DFT-HSE06 predicts that interstitial O near the interfaces of the Si(110)/SiO₂/HfO₂ stack (3.5 Å into the amorphous HfO2 from interface 3, the second interface of SiO2 with HfO2, bonded to 1 Hf + 1 Si at charge 0, bonded to 2 Hf + 1 Si at charge -2) (remark: one site in one model; its depth differs with its charge) has a net spin moment (charge state -2) of 0.00 μB, a length of the O atom's shortest bond, to Si (charge state -2) of 1.894 Å and an intrinsic atomic orbital (IAO) charge of the O atom (charge state -2) of -0.85 e.
DFT-HSE06 predicts that Si_Se point defect in a free-standing Cairo-pentagonal PdSe₂ monolayer (remark: such sites, shapes and spins missed their lab check) has a net spin moment (charge 0) of 0.0 μB, a distance from the Si atom to its nearest neighbour, Se (charge 0) of 2.26 Å, a Bader charge of the Si atom (charge 0) of 1.41 e, a net spin moment (charge -1) of 1 μB, a distance from the Si atom to its nearest neighbour, Pd (charge -1) of 2.31 Å and a Bader charge of the Si atom (charge -1) of 1.10 e.
DFT-HSE06 predicts that Al_Ga point defect close to the interface of amorphous Al₂O₃ on amorphous InGaZnO₄ (a-InGaZnO₄ side, 0.3 Å from interface 2, site with 5 O nearest neighbors) (remark: one site in one model) has a net spin moment (charge state +2) of 0.00 μB, a length of the Al atom's shortest bond, to O (charge state +2) of 1.749 Å and an intrinsic atomic orbital (IAO) charge of the Al atom (charge state +2) of 1.35 e.
DFT-HSE06 predicts that an N vacancy near the pseudomorphic Al₀.₅Ga₀.₅N/GaN(0001) interface (N-polar (0001̄) GaN/Al₀.₅Ga₀.₅N interface 2, 1.5 Å into the Al₀.₅Ga₀.₅N, site with 2 Al and 2 Ga bonds) (remark: one site in one model) has a net spin moment (charge state +2) of 1 μB, a shortest distance across the vacancy, Ga-Ga (charge state +2) of 3.54 Å and a largest Hirshfeld spin of one atom, on Ga (charge state +2) of 0.17 μB.
DFT-HSE06 gives In on Si's site with added H near the interface of pseudomorphic Si0.75Ge0.25 on Si(001) (z = 3.4 Å into Si₀.₇₅Ge₀.₂₅, with z = 0 at interface 1) (remark: one site in one model) a net spin moment (charge state 0) of 0.00 μB.
DFT-HSE06 gives interstitial H near the interface of pseudomorphic Ge on Si(001) (depth 7.3 Å in Ge (interface 1), bonded to 2 Ge in charge state +1 and to 1 Ge in charge state -1) (remark: one site in one model) a net spin moment (charge state -1) of 0.00 μB, a length of the H atom's shortest bond, to Ge (charge state -1) of 1.693 Å and an intrinsic atomic orbital (IAO) charge of the H atom (charge state -1) of -0.19 e.
DFT-HSE06 predicts that an N vacancy near the interface of Si3N4 on GaN(1-100) (5.2 Å into the amorphous Si3N4 from interface 2, at a site bonded to 3 Si) (remark: one site in one model) has a net spin moment (charge state +1) of 0.00 μB and a shortest distance across the vacancy, Si-Si (charge state +1) of 2.62 Å.
HSE06+D3(BJ) predicts that an extra hydrogen atom in an interstitial position near the boundary between Al₂O₃ (amorphous) and MoS₂ (monolayer) (ML MoS₂, d = 0.3 Å from interface 2, coordinated by 1 O for q = +1 and by 1 S for q = -1) (remark: one site in one model) has a net spin moment (charge state 0) of 1 μB, a length of the H atom's shortest bond, to S (charge state 0) of 1.378 Å, an intrinsic atomic orbital (IAO) charge of the H atom (charge state 0) of 0.13 e and a largest Hirshfeld spin of one atom, on Mo (charge state 0) of 0.69 μB.
DFT-HSE06 predicts that Pb_Sn in free-standing monolayer 1T-SnSe₂ (remark: such sites, shapes and spins missed their lab check) has a net spin moment (charge +2) of 0.0 μB, a distance from the Pb atom to its nearest neighbour, Se (charge +2) of 2.68 Å, a Bader charge of the Pb atom (charge +2) of 1.06 e, a net spin moment (charge +1) of 1 μB, a distance from the Pb atom to its nearest neighbour, Se (charge +1) of 2.83 Å and a Bader charge of the Pb atom (charge +1) of 0.98 e.
DFT-HSE06 gives N_O point defect close to the interface of amorphous HfO₂ on amorphous InGa₃Zn₂O₈ (a-InGa₃Zn₂O₈ side, 1.5 Å from interface 1, local coordination 2 Ga + 1 Hf) (remark: one site in one model) a net spin moment (charge state +1) of 0.00 μB, a length of the N atom's shortest bond, to O (charge state +1) of 1.441 Å and an intrinsic atomic orbital (IAO) charge of the N atom (charge state +1) of -0.65 e.
DFT-HSE06 gives an N-vacancy center plus extra H in the near-interface region of the Si₃N₄/Si(001) structure (3.7 angstroms inside the Si₃N₄ (amorphous) from interface 1) (remark: one site in one model; the passivant doesn't stay bonded at the defect; its depth differs with its charge) a net spin moment (charge state +1) of 1 μB, a length of the H atom's shortest bond, to N (charge state +1) of 1.023 Å, an intrinsic atomic orbital (IAO) charge of the H atom (charge state +1) of 0.32 e and a largest Hirshfeld spin of one atom, on Si (charge state +1) of 0.27 μB.
DFT-HSE06 predicts that a Ga dangling bond (backed by three N) with added OH near the interface of SiO2 on the polar faces of Al0.25Ga0.75N (0.6 Å into the Al0.25Ga0.75N from interface 1, the metal face, (0001), of Al0.25Ga0.75N against SiO2) (remark: one site in one model; the passivant also bonds to other atoms) has a net spin moment (charge state 0) of 0.00 μB.